DFT results

Within r²SCAN, Mo substituting for Rh at the Σ3 (111)[1-10] symmetric tilt grain boundary in CsCl-type RhAl (substituting on the most open Rh site, one solute atom per 0.61 nm²) (remark: not checked against measurements) is found to have an E_seg relative to a substitutional site in bulk RhAl (negative if bound) of -0.62 eV.